We ran r²SCAN on Na6CrFeSi2C2O14 [Pm] (remark: not the ground state) and found that its isotropic aggregate VS is 3.095 km/s and its elastic-constant Debye temperature TD is 458.6 K.
We ran r²SCAN on Ir_Ti in CdI2-type titanium ditelluride (1-in-9 replacement) and found that its N(E) within ~0.4 eV of EF is 0.382 states/eV per atom.
When Nb_Ga in delafossite copper gallium oxide [R-3m] (Nb doping level: 25%) is calculated with HISS, the net μ_spin per cell is 2 μ_B.
When neutral V_Au in AuCu7 [Fm-3m] (Cu-rich case, periodic cell with 32 atoms) is calculated with GGA-PBEsol, the formation energy E_f is 1.5 eV.
When Ba2InO3Cl(100) surface [P4/nmm] (4.2 Å thick film) is calculated with HISS, the calculated bandgap is 3.8 eV.
When SnTiS2Te2 [Imm2] is calculated with HSE, the calculated bandgap is 0.0 eV.
When Co2ZnAl3 [P4/mmm] is calculated with r²SCAN, the net magnetization is 0.2 μB/atom.
When SrCaMo2O8 [I-4] is calculated with HSE, the conduction-band effective mass is 2.35 m0.
We ran GGA-PBEsol on a neutral Hg-on-S antisite in HgZn3STe3 [P3m1] (32-atom cell, from the pure elements) and found that its formation energy E_f is 2.7 eV.
We ran r²SCAN on ScRhGe(010) surface [Pnma] (4.1 Å thick film) and found that its surface energy is 1.8 J m⁻².
When neutral Hg_i in CdHg3Zn2Te6 [Pm] (24 atoms per supercell) is calculated with vdW-DF-cx, the calculated occupied-unoccupied gap is 0.000 eV.
We ran r²SCAN on TaSn(001) surface [P213] (5.4 Å thick film) and found that its vacuum work function is 4.0 eV.
When Se_S (site 1 of 3) in Ba2TeS4 [P21/m] (1-in-16 replacement) is calculated with PBE0, the calculated width of the largest electronic gap close to EF is 2.828 eV and the calculated occupied-unoccupied gap is 2.828 eV.
We ran GAM on Al_Hg (site 3 of 4) in MgHg4Te5 [Cm] (1-in-12 replacement) (remark: doubtful: it includes the strain energy of another functional's geometry) and found that its ΔE_sub is 0.6 eV.
When neutral V_O in a sheet of H3OBr (35-atom host supercell, chemical potentials taken from the elemental phases) is calculated with MS-B86bl (remark: doubtful: it includes the strain energy of another functional's geometry), the formation energy E_f is 4.3 eV.
We ran r²SCAN on Cd4SnS4Se(11-20) surface [R3m] (7.8 Å thick film) and found that its E_vac − E_VBM is 5.1 eV.